Simulation summary

bare Mo(110), H2O adsorbed on a full inhibitor layer of acetic acid (bound by AcOH → C2H3O* + O* + ½ H2; 3.9 per nm²), 1.54 nm² cell
functional: transition-state theory on rev-vdW-DF2//r²SCAN+rVV10
remark: r2SCAN+rVV10 missed its lab check on layers' densities and losses
Arrhenius E$_{des}$ for intact molecular desorption at 250 °C: 0.33 eV
log10(k$_{des}$/s⁻¹) for molecular desorption at 150 °C: 11.1
log10(k$_{des}$/s⁻¹) for molecular desorption at 250 °C: 11.8
log10(k$_{des}$/s⁻¹) for molecular desorption at 350 °C: 12.3
log10(k$_{des}$/s⁻¹) for molecular desorption at 450 °C: 12.7

monoclinic gallia, C on the Ga site, Ga(tet) site, q = +1, relaxed off-site C configuration
functional: PBEsol
minimum principal value of the onsite force-constant tensor Φ$_{ii}$ of the carbon atom: 17.6 eV/Å²
intermediate principal on-site spring constant k$_{mid}$ of carbon: 60.2 eV/Å²
on-site force constant of C along the stiffest direction: 65.1 eV/Å²

V_O in amorphous In-Ga-Zn-O (In:Ga:Zn = 5:1:6 at. ratio), 162-atom supercell, sample 1
functional: HSE06 (relaxed in HSE06)
remark: a learned potential made the glass; not checked against measurements; the highest saddle's energy is only estimated
effective long-range hopping barrier with the deepest site as energy zero, charge +2: 1.24 eV

an extra Ca atom in hydrogenated amorphous silicon carbonitride (SiCN:H) with 39% H, charge 0, mean over cells
functional: r²SCAN
remark: the glass is a bond-switching model
Bader charge on the calcium (Ca) atom at the migration transition state: 1.53 e
total spin moment at the transition state (TS) of the hop: 0 μB
Ca nearest-neighbor distance at the top of the migration barrier: 2.02 Å
distortion energy of the amorphous matrix at the saddle point for migration: 5.54 eV

wurtzite AlN in which Zn replaces 6.25% of the cations and 2.08% of the N sites are left vacant for charge compensation, relaxed lattice parameters and positions (zero stress), one Al$_{45}$Zn$_3$N$_{47}$ SQS, no configurational averaging
functional: r²SCAN
remark: not checked against measurements
lattice parameter a: 3.125 Å
c: 5.001 Å

In3AlAs4 in P-43m, Si on As's site, an ordered alloy
functional: HSE06
shortest Si–Al bond length, q = 0: 2.45 Å
Si off-site displacement, q = 0: 0.08 Å

two-atom system of uncharged Na and Ar in free space, lowest state found, E(AB) − E(A) − E(B)
functional: scalar-relativistic PBE0
remark: not checked against measurements
pair potential V(r) at r = 0.9 Å: 80.05 eV
pair potential V(r) at r = 1 Å: 57.13 eV
pair potential V(r) at r = 1.1 Å: 41.69 eV
pair potential V(r) at r = 1.2 Å: 30.20 eV
pair potential V(r) at r = 1.3 Å: 21.43 eV
pair potential V(r) at r = 1.4 Å: 14.93 eV

Cu in Fm-3m, adsorbed atomic O on the (100) surface, unreconstructed, with the step along [011], on the vicinal (9 -1 1) surface with terraces 11.4 Å wide, one O per 7.6 Å of step, with O at the step, bonded to 2 Cu of the terrace and 2 Cu of the step's foot
functional: PBEsol
vertical position with respect to the bulk-terminated step edge (positive upward): -0.92 Å
lateral position relative to the bulk-terminated step edge (lower-terrace side positive): 2.66 Å
minimum O-Cu distance: 1.94 Å

amorphous Al$_2$O$_3$ with 7.2 OH/nm², reaction MoCl5 → MoCl4* + Cl* at a full inhibitor layer of isopropanol (bound by iPrOH + OH* → C3H7O* + H2O; 3.6 per nm²), less one molecule per cell,, cell footprint 1.11 nm², gas pressure set to 10 Pa
functional: transition-state theory on optB88-vdW//r²SCAN+rVV10
remark: not checked against measurements; a product has no bond to the surface, and might desorb; a surface atom is drawn up, over an unknown barrier; from a constrained structure, not a true saddle; one patch of a glass that a learned potential made; other bonds change too; the product can fall back, so it assumes a further step that takes 1 s; the slab has a lower form; with estimated vibrations
log10(r$_{net}$ / s⁻¹) per site at 250 °C, competing reactions neglected: 2.5
log10(r$_{net}$ / s⁻¹) per site at 400 °C, competing reactions neglected: -1.1
log10(r$_{net}$ / s⁻¹) per site at 550 °C, competing reactions neglected: -3.4

gas-phase reaction HfCl4(NMe3) → HfCl4 + NMe3
functional: a collision-limit estimate on ωB97M-V//PBE0-D3(BJ)
remark: not checked against measurements
log10(k∞,max/s⁻¹) at 200 °C: 7.3
log10(k∞,max/s⁻¹) at 300 °C: 9.2
log10(k∞,max/s⁻¹) at 400 °C: 10.6

amorphous oxide of In and Zn in the atomic ratio 2:1, In atom (bonded to 4 O and 1 H; to 5 O without the defect; 2.22 Å from the defect) at an O vacancy holding two H (charge 0; as two H on metals; the missing O was bonded to 4 In; nearest metals In at 2.1 Å, In at 2.2 Å, In at 2.7 Å, In at 3.0 Å and In at 3.5 Å)
functional: HSE06 on r²SCAN geometries
remark: such values missed their lab check, which had only other elements; a learned potential made the glass; the structure isn't a minimum in HSE06
¹¹⁵In NMR quadrupolar coupling parameter C_Q: 197 MHz

interstitial O at the Σ3 (112)[1$\bar{1}$0] symmetric tilt grain boundary in CsCl-type NiAl, solute concentration per unit boundary area: 2.49 nm⁻²
functional: LAK + Landauer transport
remark: the same calculation in r2SCAN missed its lab check on pure metals' clean boundaries
added area-specific resistance vs. the undoped boundary: 0.277 fΩ m²
ASR (area-specific resistance): 0.583 fΩ m²
mean electron reflection probability: 37.8 %
G/A (Landauer): 0.6494 ×10¹⁵ S/m²